First-principles data

Ca2MnAlO5 (space group Ima2); r²SCAN+U; density: 3.73 g/cm³; energy above competing phases: 3 meV/atom; states at Fermi level: 0.06 per eV per atom
Mn₁₃Ge₂I₂₄ (space group No. 1); r²SCAN+U+rVV10; density: 4.95 g/cm³; energy above competing phases: 48 meV/atom
ZnFe₂(SeO₄)₄ (space group No. 2); r²SCAN+U; density: 3.44 g/cm³; energy above competing phases: 37 meV/atom
Mg₁₅PtTi₁₆O₄₈ (space group No. 1); r2SCAN meta-GGA; density: 4.23 g/cm³; energy above competing phases: 50 meV/atom; cohesive energy: 6.16 eV/atom
MgPdTeO₆ (space group No. 163); r2SCAN meta-GGA; density: 5.83 g/cm³; energy above competing phases: -13 meV/atom; cohesive energy: 4.14 eV/atom
PbPtBr₆ (space group No. 15); r²SCAN+rVV10; density: 6.18 g/cm³; energy above competing phases: -28 meV/atom; cohesive energy: 2.89 eV/atom
Ti₂IrIn (space group No. 139); r2SCAN meta-GGA; density: 9.51 g/cm³; energy above competing phases: 47 meV/atom; cohesive energy: 5.31 eV/atom; states at Fermi level: 0.56 per eV per atom
ScHf₃TiMoN₆ (space group No. 5); r2SCAN meta-GGA; density: 10.17 g/cm³; energy above competing phases: 56 meV/atom; cohesive energy: 6.91 eV/atom; states at Fermi level: 0.19 per eV per atom
Y₂Bi₁₂PtRuO₂₄ (space group No. 148); r2SCAN meta-GGA; density: 8.42 g/cm³; energy above competing phases: 84 meV/atom; cohesive energy: 4.39 eV/atom
Cu₃Al₄SbSe₆ (space group No. 146); r2SCAN meta-GGA; density: 4.69 g/cm³; energy above competing phases: 43 meV/atom; cohesive energy: 3.80 eV/atom
GaZr₄N₄ (space group No. 160); r2SCAN meta-GGA; density: 6.79 g/cm³; energy above competing phases: 116 meV/atom; cohesive energy: 6.59 eV/atom; states at Fermi level: 0.31 per eV per atom
Ba2B2O5 (space group P21/c); r2SCAN meta-GGA; density: 4.35 g/cm³; energy above competing phases: 4 meV/atom; cohesive energy: 6.38 eV/atom